Q: What does r2SCAN give for Ba2PdNbO6 [Fm-3m]?
A: The T_N is 196 K, the molecular-field ordering temperature is 329 K, the Curie–Weiss temperature is 249 K and the magnon bandwidth W is 499 meV.